Computed values

compound, symmetry, case, functional, remark, result
RuSeF, No. 156, lattice fixed to that of RuSF, rVV10, -, average DOS within approximately ±0.2 eV of the Fermi level 0.838 states/eV per atom; Fermi velocity averaged over the Fermi surface 1.245 10⁵ m/s; spin polarisation of the electronic states near the Fermi level -97.00 %; largest atomic spin magnetic moment 0.858 μB
ordered Mo0.25W0.75, No. 71, -2% (010) biaxial strain, HSE06, -, average DOS within approximately ±0.2 eV of the Fermi level 0.347 states/eV per atom; Fermi velocity averaged over the Fermi surface 8.807 10⁵ m/s; E_strain 24.08 meV/atom; avg. in-plane stress (+ = tension) -12.90 GPa
rhenium cobalt germanide (ReCoGe), No. 194, -, WC, -, average DOS within approximately ±0.2 eV of the Fermi level 1.313 states/eV per atom
In-Sn compound InSn, No. 123, at 3 GPa, rMS-RPBEl, -, average DOS within approximately ±0.2 eV of the Fermi level 0.482 states/eV per atom; Fermi velocity averaged over the Fermi surface 12.41 10⁵ m/s
BaSrAg4Ge2Si2, Amm2, +3% biaxial strain in the (001) plane, mBEEF, -, average DOS within approximately ±0.2 eV of the Fermi level 0.339 states/eV per atom
aluminum lead phosphide (AlPbP), No. 160, -, SCAN+rVV10, -, average DOS within approximately ±0.2 eV of the Fermi level 0.391 states/eV per atom
Hf-Ti-Al compound HfTi2Al4, No. 139, -, r²SCAN, -, average DOS within approximately ±0.2 eV of the Fermi level 0.667 states/eV per atom
magnesium gallium silicide (Mg2GaSi), No. 38, -, PBEsol, -, average DOS within approximately ±0.2 eV of the Fermi level 0.232 states/eV per atom; Fermi velocity averaged over the Fermi surface 8.064 10⁵ m/s; G_VRH 28.95 GPa; Hill Young's modulus EH 74.82 GPa; free-carrier plasma energy averaged over all directions 4.906 eV; orientationally averaged ρλ figure of merit 18.77 10⁻¹⁶ Ω m²
LaAu2Zn3, P6/mmm, on the lattice of LaRh2Zn3, r²SCAN, -, average DOS within approximately ±0.2 eV of the Fermi level 0.518 states/eV per atom; free-carrier plasma energy averaged over all directions 5.990 eV; ωp (basal plane) 5.311 eV; Drude plasma frequency for light polarized along c 7.156 eV; orientationally averaged ρλ figure of merit 10.38 10⁻¹⁶ Ω m²; basal-plane ρλ 12.31 10⁻¹⁶ Ω m²
titanium carbide (Ti3C), No. 167, lattice fixed to that of Ti3O, WC, -, average DOS within approximately ±0.2 eV of the Fermi level 0.805 states/eV per atom
La-Ni-Cu compound La2NiCu3, No. 25, -, PBEsol, -, average DOS within approximately ±0.2 eV of the Fermi level 0.699 states/eV per atom; free-carrier plasma energy averaged over all directions 4.563 eV; orientationally averaged ρλ figure of merit 11.45 10⁻¹⁶ Ω m²
Heusler TiAu2In, -, -, LDA, "doubtful: the average over energy may be far from the value at the Fermi level itself, and can even change the other way", average DOS within approximately ±0.2 eV of the Fermi level 0.595 states/eV per atom
Ba-Pt-In-Sn compound BaPtInSn2, No. 44, -, rev-vdW-DF2, -, average DOS within approximately ±0.2 eV of the Fermi level 0.426 states/eV per atom; G_VRH 22.47 GPa; Hill Young's modulus EH 59.50 GPa; Poisson's ratio νH in the Hill approximation 0.324; longitudinal wave speed cL in a polycrystal 3.275 km/s; transverse acoustic velocity vT in polycrystalline form 1.671 km/s
Ti-Ir compound TiIr2, No. 65, -, PBEsol+SOC, -, average DOS within approximately ±0.2 eV of the Fermi level 0.624 states/eV per atom
ordered Hf0.5Zr0.5Pd, No. 47, lattice fixed to that of HfZrAu2, PBEsol+SOC, -, average DOS within approximately ±0.2 eV of the Fermi level 1.012 states/eV per atom; Fermi velocity averaged over the Fermi surface 4.210 10⁵ m/s
RhCu2, P-3m1, -, LDA, -, average DOS within approximately ±0.2 eV of the Fermi level 0.857 states/eV per atom; Fermi velocity averaged over the Fermi surface 3.621 10⁵ m/s
Zn-Ag compound Zn5Ag, No. 123, -, PBEsol, -, average DOS within approximately ±0.2 eV of the Fermi level 0.280 states/eV per atom; free-carrier plasma energy averaged over all directions 9.308 eV; ωp (basal plane) 9.457 eV; Drude plasma frequency for light polarized along c 9.002 eV; orientationally averaged ρλ figure of merit 7.856 10⁻¹⁶ Ω m²; basal-plane ρλ 7.637 10⁻¹⁶ Ω m²
magnesium zirconium nitride (MgZr3N), No. 47, "-3.6% (100) biaxial strain, out-of-plane dimension fixed", HISS, -, average DOS within approximately ±0.2 eV of the Fermi level 0.334 states/eV per atom; E_strain 48.03 meV/atom; avg. in-plane stress (+ = tension) -12.32 GPa
Ru-Ni-Pd-Al compound Ru4NiPdAl4, No. 38, -, WC, -, average DOS within approximately ±0.2 eV of the Fermi level 1.092 states/eV per atom
Ti-Zn-Sn compound Ti2ZnSn, No. 139, -, PBEsol, -, average DOS within approximately ±0.2 eV of the Fermi level 0.753 states/eV per atom; Fermi velocity averaged over the Fermi surface 3.331 10⁵ m/s; G_VRH 66.10 GPa; Hill Young's modulus EH 167.8 GPa; elastic constant C11 173.6 GPa; elastic constant C12 93.06 GPa
Ag-Cu-Al compound Ag2CuAl3, No. 65, lattice fixed to that of Ru2CuAl3, r²SCAN, -, average DOS within approximately ±0.2 eV of the Fermi level 0.257 states/eV per atom
Zr-Ni-Sn compound ZrNi2Sn, No. 225, -, HSE06, -, average DOS within approximately ±0.2 eV of the Fermi level 0.361 states/eV per atom; Fermi velocity averaged over the Fermi surface 5.234 10⁵ m/s
nickel silicide (NiSi2), No. 58, -, HSE06, -, average DOS within approximately ±0.2 eV of the Fermi level 0.227 states/eV per atom
Hf-In compound HfIn2, No. 123, -, PBEsol, -, average DOS within approximately ±0.2 eV of the Fermi level 0.690 states/eV per atom; Fermi velocity averaged over the Fermi surface 5.350 10⁵ m/s; G_VRH 28.45 GPa; Hill Young's modulus EH 76.31 GPa; elastic constant C11 129.1 GPa; elastic constant C12 34.43 GPa